DFT results

With RPBE//r²SCAN+rVV10, we obtain for the reaction O-H* + Zr(NMe2)4 → O-Zr(NMe2)3* + HNMe2 (first ligand exchange) on hydroxylated m-ZrO$_{2}$(001) (7.5 bridging OH nm⁻²) (1.07 nm² cell) (remark: not checked against measurements) a reaction energy at the most stable site found, from separated reactants to separated products of -0.33 eV.
Calculations on CH$_{3}$Cl* → CH$_{3}$* + Cl* on Mo(321) with r²SCAN+rVV10//rev-vdW-DF2 (remark: not checked against measurements) yield an energy of reaction with all species adsorbed separately of -3.02 eV.
With r²SCAN-D4/SMD//B3LYP-D4 with no outer waters, we obtain for the aqueous conversion of [Cu(NO2)(H2O)3] (roughly tetrahedral, singlet, ligand bound by 1 N) to [Cu(NO2)(H2O)2] (T-shaped, singlet, ligand bound by 1 N) (balanced by liquid water; ligand, in any protonation state: nitrite) (remark: not checked against measurements) a ΔG⦵ at 25 °C of 5.7 kJ/mol.
Calculations on Os on Ga's site in InGaZnO4 (P2/m) (with its cations ordered, in its lowest form at each charge) with DD-r²SCAN (remark: the supercell may bias an open shell's anisotropy; not checked against measurements) yield a change in formation energy per unit tensile biaxial strain in the (001) plane for charge state +3 with the Fermi level at the valence band maximum of 55 meV/% and a strain coefficient of the formation energy for uniaxial stress along [100], tension positive, charge state q = +3, E$_{F}$ = VBM of -16 meV/%.
Calculations on rock-salt tantalum monocarbide with RPBE + Boltzmann transport with electron-phonon scattering (remark: the same calculation in r2SCAN missed its lab check; the phonons aren't converged) yield an intrinsic (phonon-limited) resistivity ρ at 295 K of 18.3 uOhm cm and an electron mean free path at 295 K, ρλ/ρ$_{ph}$ of 3.88 nm.
With r²SCAN, we obtain for the 12 O atoms (those within 4 Å of the defect) at an O vacancy (charge +2; the missing O was bonded to 3 Ga; nearest metals Ga at 2.1 Å, Ga at 2.1 Å, Ga at 2.3 Å, Ga at 2.7 Å and Ga at 3.1 Å) in Ga$_{2}$O$_{3}$ (amorphous) (remark: not checked against measurements; a learned potential made the glass; without the cell's charged background, about 0.2 eV higher per unit of positive charge) an initial-state contribution to the mean oxygen 1s binding-energy shift from the same atoms in the absence of the defect of 0.36 eV.
With r²SCAN-D4//PBE0-D3(BJ), we obtain for the gas-phase reaction AlEt3 + H2S → AlEt2(SH) + C2H6 (remark: not checked against measurements) a reaction enthalpy ΔH$_{r}$ at T = 298 K of -137.4 kJ/mol.
Calculations on MoOCl4 adsorbed on α-cristobalite SiO$_{2}$(101) surface with 4.9 Si-H groups per nm² (1.63 nm² cell, gas at 10 Pa) with transition-state theory on ωB97M-V//r²SCAN+rVV10 (remark: not checked against measurements) yield a log10 θ$_{mol}$,eq (fractional, non-reactive) at 250 °C of -8.4.
Calculations on the gas-phase reaction GeH3(iPr) → GeH4 + propene with PBE0-D3(BJ)//ωB97M-V (remark: not checked against measurements) yield a ΔH‡_298K for a single step of 381.7 kJ/mol.
Calculations on H$_{2}$O on an aminated monoclinic HfO$_{2}$(001) slab with 3.8 bridging NH$_{2}$ and 3.8 bridging OH per nm² (coverage 0.95 per nm², reacted: split into OH (on Hf) and H (on N), 1 O-H bond opened) with ωB97M-V//r²SCAN+rVV10 (remark: not checked against measurements; the surface is metastable, as it has a lower form; other products may be lower) yield an adsorption energy with surface reaction, referenced to the gas-phase molecule (exothermic negative) of -1.60 eV.
With rev-vdW-DF2, we obtain for the band of the antisymmetric Ru-N stretch of NH bonded to N and two Ru (mixed with the skeletal bend at NH bonded to N and two Ru; one mode per cell) at the reacting site after the step N2H4 → NHNH2* + H* (N2H4 dissociates at a bond to H) on pristine Ru(0001) (1.0 nm² cell) (remark: not checked against measurements; the product may have lower forms) an IR intensity per cell from the dynamic dipole normal to the surface of 0.0 km/mol.
With LDA + Kubo-Greenwood on PBEsol geometries, we obtain for randomly placed interstitial C atoms in NiSi (Pnma) (6.2 per 100 lattice sites, begun on the site that a DFT search chose, atoms at rest, averaged over directions) (remark: not checked against measurements; the interstitials may not be on their most stable site; another site could change it twofold or more; a cell changed shape, which a film might not allow; not fully relaxed) a ρ$_{0}$ of 140 uOhm cm and a residual resistivity per unit defect concentration of 22 μΩ cm per % of sites.
Calculations on an O atom (bonded to 1 Ga and 2 Zn; 3.50 Å from the defect) at interstitial H (charge -1; as H on metal; nearest metals Ga at 1.6 Å, Zn at 1.8 Å, Ga at 2.9 Å, Ga at 3.2 Å and Zn at 3.2 Å) in amorphous ternary oxide containing gallium and zinc in a mole ratio of 2 to 1 with HSE06 on r²SCAN geometries (remark: such values missed their lab check; a learned potential made the glass; usually not the lowest form at this charge; includes a lasting rearrangement of the glass) yield a ¹⁷O QCC (C_Q) of 3.71 MHz.
With r²SCAN+rVV10, we obtain for a gain peak (mostly the Si-H stretch of SiH bonded to four Si) in the infrared difference spectrum (after less before, reacting groups only, field normal to the surface, 20 cm-1 line width) of the step SiH3CH3(g) → SiH2CH3* + H* (at an adatom and the nearest rest atom (bare Si and bare Si)) on clean Si(111)-2×2 with adatoms (1.5 nm² cell) (remark: not checked against measurements; this method's intensities are noisy on Si and Ge, and weak ones by twofold or more; the product may have lower forms) an integrated absorption intensity A gained per cell, as for one IR line of equal height of 51 km/mol.
Calculations on NH$_{3}$ adsorbate on a fluorinated anatase TiO$_{2}$(101) slab with 5.2 nm⁻² terminal F and 5.2 nm⁻² bridging F (coverage 0.86 per nm², intact) with RPA@PBEsol//r²SCAN+rVV10 (remark: not checked against measurements) yield an energy of adsorption, negative when adsorption is favorable of -0.67 eV.
Calculations on one triplet O2 molecule in amorphous Si4O5N2 with r²SCAN+rVV10 (remark: not checked against measurements; a learned potential made the glass; the search can miss sites where the gas takes an electron or reacts) yield an energy of solution at the energetically preferred site (w.r.t. the free gas, negative means bound, median of 5 model cells) of -0.25 eV and a dissolution energy at the most favorable site including zero-point energy (referenced to the free gas, negative for binding, median across 5 cells) of -0.22 eV.
Calculations on the isolated neutral Li–Zn diatomic system (lowest electronic state found, relative to the separate atoms) with scalar-relativistic PBE0 (remark: not checked against measurements) yield an interaction energy at a separation of 2.2 Å of 0.262 eV, an interaction energy at a separation of 2.4 Å of -0.002 eV and an interaction energy at a separation of 2.6 Å of -0.126 eV.
With HSE06 on r²SCAN geometries, we obtain for an O atom (bonded to 3 In and 1 Zn; 3.00 Å from the defect) at an O vacancy (charge +2; the missing O was bonded to 2 In, 1 Ga and 1 Zn; nearest metals Zn at 2.0 Å, Ga at 2.4 Å, In at 2.4 Å, In at 2.4 Å and Zn at 3.2 Å) in amorphous In-Ga-Zn oxide (In:Ga:Zn = 2:1:2) (remark: such values missed their lab check; a learned potential made the glass; includes a lasting rearrangement of the glass) a ¹⁷O QCC (C_Q) of 2.98 MHz.
With r²SCAN+rVV10 with HSE06 band edges, we obtain for a La$_{\mathrm{W}}$ center in 2H-tungsten(IV) selenide (remark: the carriers may be the host's own; not converged with the cell's size; this method missed its lab check on levels) a ZPL of the conduction-band-to-defect transition (initial charge state 0) of 1.04 eV.
With GGA-PBEsol, we obtain for the band of the N-N stretch of NH bonded to Al and N (mixed with the skeletal bend at Al bonded to four N; one mode per cell) at the reacting site after the step N2H4(g) → N2H3* + H* (at two bonded surface atoms (bare Al and bare N)) on clean AlN(10-10) (1.2 nm² cell) (remark: the product may have lower forms) a mean internuclear distance r of the bonds taking part in the stretch of 1.461 Å.
With HSE06 (partly with r²SCAN force constants) + T-matrix and Boltzmann transport, we obtain for a La$_{\mathrm{Mg}}$ center in rock-salt magnesia (charge +1, no free-carrier scattering) (remark: the same calculation in r2SCAN missed its lab check on dopants that give free carriers; the defect's scattering is probably a little low) a phononic thermal conductivity at room temperature with 1 × 10¹⁷ defects per cubic centimeter of 54.8 W/m-K, a lattice thermal conductivity at room temperature for a defect concentration of 1 × 10¹⁸ cm⁻³ of 54.3 W/m-K, a phononic thermal conductivity at room temperature with 1 × 10¹⁹ defects per cubic centimetre of 50.5 W/m-K, a lattice thermal conductivity at room temperature for a defect concentration of 1 × 10²⁰ cm⁻³ of 34.7 W/m-K and a lattice thermal conductivity κ$_{L}$ (300 K, 1e21 defects/cm³) of 13.4 W/m-K.
With rev-vdW-DF2, we obtain for an adatom of Al on free-standing monolayer 2H-MoTe2 (remark: a carrier spreads over the cell; such values missed their lab check) a (+/0) level relative to the valence band maximum of 0.80 eV, a (+/0) level's depth below the conduction band minimum of 0.31 eV and an ε(+1/0) vs. vacuum of -4.28 eV.
With r²SCAN-D4//ωB97X-D3(BJ), we obtain for the gas-phase ion-pair formation e⁻ + C6H6 → Ph⁺ + H⁻ + e⁻ (parent molecule: benzene) (remark: not checked against measurements) a thermodynamic threshold (T = 0 K) of 12.12 eV.
With PBE0-D3(BJ)//ωB97X-D3(BJ), we obtain for cleavage of the CF$_{3}$CH$_{2}$OCF$_{2}$–CHF$_{2}$ bond in gas-phase CF$_{3}$CH$_{2}$OCF$_{2}$CHF$_{2}$ (parent molecule: 1,1,2,2-tetrafluoroethyl 2,2,2-trifluoroethyl ether) (remark: not checked against measurements) a bond dissociation energy D_0 of 3.78 eV.
With DD-PBE0 on HSE06 geometries, we obtain for Mg on Al's site next to interstitial H in alpha-Al2O3 (R-3c) (charge +1, spin 1/2, about C1 symmetry, nucleus: Mg with 6 O at 1.89 to 2.22 Å, part of the defect, 3.34 Å from the atom with the most spin) (remark: this charge is never the stable one) a ²⁵Mg NQCC of 14.2 MHz and a Voronoi atomic spin population ρ of -0.001 electrons.
With PBE0-D3(BJ)/SMD//B3LYP-D4, we obtain for the aqueous cleavage of the Si-O bond of Si(OH)2F-OSiH3 (a cluster model of SiO2) by water (helped by acetic acid) (3 further explicit waters, etchant at 1 mol/L, associative path) (remark: this method missed its lab check) a ΔG(TS4) vs. separated reactants (Si–O cleavage, 25 °C) of 56.8 kJ/mol and a Gibbs free energy of the product complex relative to the separated reactants at 25 °C of 16.5 kJ/mol.
With scalar-relativistic PBE0, we obtain for an isolated pair of neutral Xe and Pb atoms (lowest electronic state found, spin-unrestricted) (remark: unlike r2SCAN's) a N$_{α}$ − N$_{β}$ at R = 0.6 Å of 2 and a N$_{α}$ − N$_{β}$ at R = 0.7 Å of 2.
With DD-PBE0 on HSE06 geometries, we obtain for Cu on Ti's site in tetragonal SrTiO3 (I4/mcm) (charge -2, spin 1/2, about C1 symmetry, nucleus: Ti with 6 O at 1.86 to 2.06 Å, 3.84 Å from the atom with the most spin, mean of 2 alike) (remark: some of the distortion may be the host's own) a Voronoi atomic spin population ρ of 0.013 electrons.
Calculations on the solid phase of ZnCl$_{2}$ (framework structure, space group I-42d, 2 formula units per primitive cell) with PBE0-D4//rev-vdW-DF2 (remark: the same calculation in rev-vdW-DF2 missed its lab check on differences between like compounds; melting and decomposition are ignored) yield a base-10 logarithm of the vapor pressure in Pa at 25 °C of -11.5, a base-10 logarithm of the vapor pressure in Pa at 250 °C of -0.8, a base-10 logarithm of the vapor pressure in Pa at 300 °C of 0.4, a base-10 logarithm of the vapor pressure in Pa at 350 °C of 1.5 and a temperature at which the vapour pressure of the solid reaches 1 Torr of 660 K.
Calculations on the reaction AlHMe2 → C2H6Al* + H* (by C-H scission, on the surface's metal atoms; AlHMe2 = hydridodimethylaluminium) on bare TiN(100) (1.16 nm² cell) with r²SCAN+rVV10 (remark: this method missed its lab check on barriers) yield an activation barrier from the adsorbed state of 1.84 eV and an apparent activation energy relative to the separated reactants of -0.74 eV.
Calculations on the reaction O(surface) + Cl2(g) → 2 Cl(surface) + 1/2 O2(g) on initially bare NiO(100), after replacing 0.7 O per nm² by 2 Cl each (1.38 nm² cell) with RPBE//r²SCAN+rVV10 (remark: not checked against measurements) yield a mean energy change of the reaction on going from zero to this coverage of -0.37 eV.
With r²SCAN, we obtain for Ti at the coincidence interface of Cu(111) with Ti(0001) (substituting on the most open Cu site, one solute atom per 0.66 nm², matched at 4:3 surface cells, rotated by 30°, Ti strained by -0.6% and -0.6%) (remark: not checked against measurements; an idealized interface, with no sites tried inside the Ti) a solute binding energy relative to a substitutional site in bulk Cu, negative if bound of -0.11 eV.